DFT results

Compound, Symmetry, Case, Functional, Computed energy gap [eV]
(1 1 0) Zr3Se surface, "I-4, tetragonal", 7.8 Å film, HSE06, 0.0
(1 1 0) Sr3CaS4 surface, "P4/mmm, tetragonal", 8.8 Å film, HSE06, 3.6
(1 0 0) ZrCuSi2 surface, "P4/nmm, tetragonal", 5.5 Å film, r2SCAN, 0.0
LaPt, -, "thin (110)-oriented layer, about 13 Å thick", HISS, 0.0
(11-20) Ru5Ni3 surface, "P-6m2, hexagonal", 6.6 Å film, PBEsol, 0.0
(1 1 0) Y2NiN2 surface, "I4/mmm, tetragonal", 9.7 Å film, PBEsol+DMFT, 0.0
Ca2MnBr6, C2/m, "sheet, 1 layer", rVV10, 1.9
Y2Ge3N4O3, -, "thin (100)-oriented layer, about 8 Å thick (on the ordered crystal's own axes), with P for the outermost N", HSE03, 0.6
(1 1 0) Mg3Gd2Ni2 surface, "Cmmm, orthorhombic", 11.4 Å film, HSE06, 0.0
CsNa2Li3Bi2, "P3m1, trigonal", -, TASK, 1.7
CsRbTe3, Cmc21, "(110) surface, 20.5 Å film", HSE12, 1.7
(1 1 0) Zr2NbIn surface, "P4/mmm, tetragonal", 9.9 Å film, r2SCAN, 0.0
Mo3WS8, Imm2, -, HSE06+D3(BJ), 1.4
Pt6Ga8Si, "R-3, rhombohedral", -, r2SCAN+SOC, 0.0
CsKCuBrCl6, "I-4m2, tetragonal", -, PBEsol, 0.5
(0 1 0) MgY2HfO6 surface, "P2_1/c, monoclinic", 11.3 Å film, HISS, 5.4
Ti3Nb3Ge2Si, P-62m, "(10-10) surface, 5.9 Å film", MS-B86bl, 0.0
SnAsTe3, "P2_1/m, monoclinic", -, HSEsol, 0.0
LaCuIrGe2, I-4m2, "(100) surface, 6.3 Å film", LDA, 0.0
SiS, "C2/m, monoclinic", -, vdW-DF2, 0.3
NiNbP2, "P6_3/mmc, hexagonal", -, HSE06, 0.0
Mn5ZnGa4, P4/mmm, "(110) surface, 7.6 Å film", HSE06, 0.0
(1 0 0) SrLa4Te5 surface, "I4/mmm, tetragonal", 9.1 Å film, HSEsol, 0.0
YAl3O6, -, "thin (100)-oriented layer, about 10 Å thick (on the ordered crystal's own axes), with Sc for the outermost Al", HSE06, 2.1
V3Cr3Ge2, "R32, rhombohedral", -, HSE06, 0.0
PuOs2Si2, I4/mmm, -, HSE03, 0.0
(10-10) VCu2 surface, "P6/mmm, hexagonal", 17.9 Å film, r2SCAN+rVV10, 0.0
(1 1 0) Mg3PtAu2 surface, "P4/mmm, tetragonal", 6.7 Å film, r2SCAN+SOC, 0.0
WCo, "R-3m, rhombohedral", -, MS0, 0.0
In3GaS6, P1, -, PBEsol, 1.1
RuPt5, "Amm2, orthorhombic", -, PBEsol, 0.0
SrTeF6, "C2/m, monoclinic", -, TASK, 5.8